DFT results

crystal  space group  functional  result
C32H37BrO5  P1  r²SCAN+rVV10  field gradient Vzz (Br) 73.6 ×10²¹ V/m²; field gradient's asymmetry (Br) 0.13; quadrupole coupling size (Br) 549 MHz; highest NQR line (Br) 275 MHz
tetragonal MgPd3B  No. 127  DFT-r2SCAN  field gradient Vzz (Mg) 1.28 ×10²¹ V/m²; field gradient's asymmetry (Mg) 0.38; quadrupole coupling size (Mg) 6.18 MHz; highest NQR line (Mg) 1.80 MHz; field gradient Vzz (B) 0.22 ×10²¹ V/m²; field gradient's asymmetry (B) 0.00
tetragonal InGa6  No. 125  DFT-r2SCAN  field gradient Vzz (In) -0.90 ×10²¹ V/m²; field gradient's asymmetry (In) 0.00; quadrupole coupling size (In) 16.8 MHz; highest NQR line (In) 2.80 MHz
tetragonal Mg6RhAg  No. 139  DFT-r2SCAN  field gradient Vzz (Rh) -1.68 ×10²¹ V/m²; field gradient's asymmetry (Rh) 0.00; field gradient Vzz (Ag) 6.95 ×10²¹ V/m²; field gradient's asymmetry (Ag) 0.00